DFT results

formula & space group & functional & volume per atom [Å^3/atom] \\
\hline
KAuI$_{2}$ (potassium diiodoaurate(I)) & P6$_{3}$/mmc, hexagonal & PBEsol & 54.3 \\
TaTi & P4/mmm, tetragonal & PBEsol & 16.9 \\